1. hexagonal PdY2As2 (P63mc), (10-10) slab, 14.7 Å thick film: r²SCAN near-Fermi-level density of states (DOS, window half-width ≈ 0.2 eV) 0.205 states/eV per atom